[r2SCAN+rVV10] Zn(C2H5)2/Pt(111) (clean surface), coverage 0.94 per nm², reacted: split into ZnC2H5 (on Pt) and C2H5 (on Pt), 1 Zn-C bond opened: d_min(Zn_ads-Pt_surf) = 2.55 Å, d_min(C_ads-Pt_surf) = 2.07 Å